DFT results

Compound	Case	Functional	d_min(Nb-Ir) at the Nb solute [Å]	Bader charge of the Nb solute [e]	Voronoi atomic volume of segregated Nb [Å3]
Nb at the Σ3 (112)[1-10] symmetric tilt grain boundary in fcc Ir	most stable site, one solute atom per 0.72 nm²	r²SCAN	2.65	1.64	15.8